Calculated properties

formula; system; functional; remark; result
free-standing (-111) slab of monoclinic (P21/c) Hf0.5Zr0.5O2 with 2 cation layers; alternate-plane Hf/Zr ordering, with in-plane lattice relaxation, areas of the bulk-truncated slab, bare surfaces; r²SCAN on r²SCAN+rVV10 geometries; not checked against measurements; "surface formation energy (mean of both faces) 1.10 J m-2; relative energy ΔE referenced to monoclinic P21/c bulk 757.4 meV per cation; vacuum-level difference ΔE_vac between the two sides (absolute value) 0.13 eV"
free-standing (010) slab of polar orthorhombic (Pca21) HfO2 with 6 cation layers; polar axis along c, 1 NH3 adsorbed on each surface per 26 Å² cell; PBEsol on r²SCAN+rVV10 geometries; not checked against measurements; "surface formation energy (mean of both faces, relative to the crystal and free NH3 at 0 K) 1.02 J m-2; E_form from bulk monoclinic P21/c and free molecular NH3 at 0 K 340.0 meV per cation; total energy of the corresponding bulk phase relative to the bulk m-phase (P21/c) 60.0 meV per cation; total-energy change on adsorption per NH3 added to the pristine slab (negative if stabilizing) -1.467 eV"
free-standing (001) slab of monoclinic (P21/c) ZrO2 with 4 cation layers; pristine surface; HSE06 on r²SCAN+rVV10 geometries; not checked against measurements; "surface formation energy (mean of both faces) 1.45 J m-2; relative energy ΔE referenced to monoclinic P21/c bulk 607.5 meV per cation; vacuum-level difference ΔE_vac between the two sides (absolute value) 0.00 eV"